Calculations on Rb$_{2}$TiF$_{6}$ (P$\bar{3}$m1, #164) with HSEsol yield a calculated band gap of 6.9 eV.
With PBEsol, we obtain for ordered CdS$_{0.8}$Te$_{0.2}$ (R3m, #160) (+1.5% uniaxial strain along [0001]) an energy relative to the unstrained cell of 1.070 meV/atom and a uniaxial stress, positive in tension of 0.970 GPa.
With PET-OMat-S (machine-learned potential), we obtain for ordered In$_{0.5}$Ga$_{0.25}$Al$_{0.25}$Sb$_{0.25}$As$_{0.75}$ (Cm, #8) (-4.5% uniaxial strain along [100]) a volume of 28 Å³/atom.
Calculations on LiAg3Ir2O6 (C2/m) (-3% uniaxial strain along [010], other dimensions held) with r²SCAN yield a density of states within about 0.4 eV of the Fermi level of 0.394 states/eV per atom, a spin polarisation near the Fermi level of -67.26 % and a largest spin moment on one atom of 0.634 μB.
With r²SCAN, we obtain for ordered W$_{0.5}$Mo$_{0.5}$Ge$_{0.5}$Si$_{1.5}$ (P4mm, #99) a volume of 14 Å³/atom.
Calculations on Re2S3Se (Cm) with r2SCAN+rVV10 yield a density of states within about 0.2 eV of the Fermi level of 0.266 states/eV per atom.
With PBEsol, we obtain for SnS2 (Fd-3m) (+1.6% uniaxial strain along [111]) a lattice constant a of 10.39 Å, a density of 4.328 g/cm³, a mean distance to the nearest neighbour of 2.574 Å, a shortest distance from Sn to its first shell of neighbours of 2.569 Å, a longest distance from Sn to its first shell of neighbours of 2.584 Å and a mean transverse strain of -0.255 %. Experimentally, unstrained SnS2 (hexagonal, P-3m1) has a density of 4.5 g/cm³.
With MACE-MPA-0 (machine-learned potential), we obtain for ordered Hf$_{0.5}$Zr$_{0.5}$GeSi (C2, #5) a lowest optical phonon at the zone centre (negative if imaginary) of 101.8 cm⁻¹.
Calculations on GaAl5As6 (P3m1) with r²SCAN yield a calculated band gap of 1.7 eV.
Calculations on ordered ZnS$_{0.5}$Se$_{0.5}$ (P3m1, #156) (-2.25% uniaxial strain along [0001], other dimensions held) with HSE06@PBE yield a calculated band gap of 2.8 eV.
With PET-OMat-S (machine-learned potential), we obtain for LiAlSe2 (R3m) a lowest optical phonon at the zone centre (negative if imaginary) of 59.28 cm⁻¹.
With LDA, we obtain for HfTaNb$_{2}$N$_{4}$ (P2/m, #10) (at 2.5 GPa) a lattice constant a of 5.346 Å, a lattice constant b of 3.100 Å, a lattice constant c of 5.348 Å, a density of 11.96 g/cm³, a mean distance to the nearest neighbour of 2.171 Å and a shortest distance from N to its first shell of neighbours of 2.157 Å.